Computed values

- WMnB (Pnma): r²SCAN self-consistent r2SCAN anisotropy field 6.1 T, magnetic hardness parameter κ (self-consistent r2SCAN) 2.09, upper bound on the magnetic energy product calculated self-consistently with r²SCAN 97 kJ/m³, r2SCAN saturation magnetization μ_0M_s 0.70 T
- TaMnNi2 (I-4m2): r²SCAN self-consistent r2SCAN anisotropy field 14.7 T, magnetic hardness parameter κ (self-consistent r2SCAN) 3.10, upper bound on the magnetic energy product calculated self-consistently with r²SCAN 117 kJ/m³, r2SCAN saturation magnetization μ_0M_s 0.77 T
- Mn2FeSb2 (Ibam): r²SCAN self-consistent r2SCAN anisotropy field 0.8 T, magnetic hardness parameter κ (self-consistent r2SCAN) 0.77, upper bound on the magnetic energy product calculated self-consistently with r²SCAN 93 kJ/m³, r2SCAN saturation magnetization μ_0M_s 0.68 T